DFT results

| crystal | space group | system | method | result |
|---|---|---|---|---|
| MnB4 | Immm | - | DFT (PBEsol) | near-Fermi-level density of states (DOS, window half-width ≈ 0.2 eV) 0.157 states/eV per atom; spin polarization around the Fermi energy -11.81 %; largest single-site spin moment (m_max) 0.552 μB |
| TaPt2 | Fd-3m | on the lattice of TaCo2 | PBEsol+SOC | near-Fermi-level density of states (DOS, window half-width ≈ 0.2 eV) 0.716 states/eV per atom |